Simulation summary

Crystal  Symmetry  System  Theory  Remark  Result
Li<sub>2</sub>TlAsCl<sub>6</sub>  R-3, No. 148  -  PBEsol  -  elastic Debye temperature 192.9 K
VRh<sub>2</sub>Ir  P4/mmm, No. 123  -  HSE06  -  theoretical band gap 0.00 eV
AgAlSSe  I2<sub>1</sub>2<sub>1</sub>2<sub>1</sub>, No. 24  -  PBEsol  without LO-TO splitting  top optical phonon 420 cm-1
InAl<sub>5</sub>P<sub>4</sub>Sb<sub>2</sub>  P3m1, No. 156  -  PBEsol  -  elastic Debye temperature 339.1 K
Li2CuBi  F-43m  -  PET-OMat-S (machine-learned potential)  without LO-TO splitting  top optical phonon 313 cm-1
In<sub>2</sub>AlGaS<sub>2</sub>Se<sub>2</sub>  Pm, No. 6  -  SCAN+rVV10  -  theoretical band gap 1.41 eV
Mo<sub>2</sub>PtNi  P4/mmm, No. 123  -  PET-OMat-S (machine-learned potential)  -  volume 14.3 Å³/atom
Cu<sub>2</sub>GeS<sub>3</sub>  Imm2, No. 44  -2.25% [010] uniaxial strain, lateral dimensions fixed  r2SCAN+SOC  -  density of states within about 0.2 eV of the Fermi level 0.069 states/eV per atom; energy relative to the unstrained cell 4.399 meV/atom; uniaxial stress, positive in tension -3.465 GPa